Calculated properties

We ran HSEsol on the (11-20) surface of magnesium phosphide (Mg3P2) (P-3m1, No. 164) (8.3 Å thick layer) and found that its E_vac − E_VBM is 4.75 eV.

We ran PBE on the (11-20) surface of MgCdTe2 (R3m) (4.6 Å film) and found that its E_vac − E_VBM is 5.68 eV.

We ran r2SCAN on wurtzite gallium phosphide(10-10) (P63mc, No. 186) (10.0 Å thick layer) and found that its E_vac − E_VBM is 5.46 eV. In the lab, GaP (F-43m) shows an ionisation energy of 6.01 eV.

We ran revTPSS on rutile magnesium fluoride(001) (6.2 Å thick layer) and found that its E_vac − E_VBM is 8.33 eV.

We ran PBE+D3 on the (110) surface of silicon diselenide (SiSe2) (I-42d, No. 122) (10.0 Å thick layer) and found that its E_vac − E_VBM is 6.01 eV.

When the (001) surface of lithium aluminate (LiAlO2) (P41212, No. 92) (11.0 Å thick layer) is calculated with PBE, the E_vac − E_VBM is 6.30 eV.

When rock-salt gallium nitride(001) (12.8 Å thick layer) is calculated with revPBE+D3(BJ), the E_vac − E_VBM is 4.53 eV. Experimentally, GaN (P63mc) has an ionisation energy of 7.5 eV (p-type; sum of electron affinity and band gap).

When a sheet of CrBr3 (R-3) (2 layers) is calculated with LDA, the E_vac − E_VBM is 6.25 eV.

When 4H-silicon carbide(10-10) (8.0 Å film with H-terminated surfaces) is calculated with BLYP, the E_vac − E_VBM is 4.88 eV.

When a (001) film of LiBr (about 14 Å thick) is calculated with PBE, the E_vac − E_VBM is 6.50 eV.

When GeSiN2O(100) (P21, No. 4) (19.2 Å thick layer) is calculated with HSE06@PBE, the E_vac − E_VBM is 7.78 eV.

When the (11-20) surface of GaAlP2 (P3m1) (5.8 Å film) is calculated with PBE+D3(BJ), the E_vac − E_VBM is 5.64 eV.

When the (010) surface of Cd2MnS3 (Imm2) (12.1 Å film) is calculated with PBEsol, the E_vac − E_VBM is 5.03 eV.

When Sn2S3Te(110) (Imm2, No. 44) (10.9 Å thick layer) is calculated with revPBE+D3(BJ), the E_vac − E_VBM is 5.46 eV.

When Al2CTe(11-20) (R3m, No. 160) (5.5 Å thick layer) is calculated with PBE, the E_vac − E_VBM is 4.36 eV.

When BiSb3Se2Te4(010) (Cm, No. 8) (6.3 Å thick layer) is calculated with PBE, the E_vac − E_VBM is 4.46 eV.